DFT results

[HSE] In2SnS (I-42d), (110) surface, 6.6 Å film: calculated min. direct gap = 0.710 eV
[BEEF-vdW] CaAg₂GeS₄ (I222), (100) slab, t_film = 10.2 Å: calculated min. direct gap = 1.069 eV
[HSE12] LiAuH₂ (R3̄m), (112̄0) slab, t_film = 14.1 Å (remark: doubtful: the k-points may have missed a band edge, or a crossing of bands): calculated min. direct gap = 1.996 eV
[optB86b-vdW+U] SnZnSeTe (P6₃mc), ultrathin sheet, 1L: calculated min. direct gap = 1.831 eV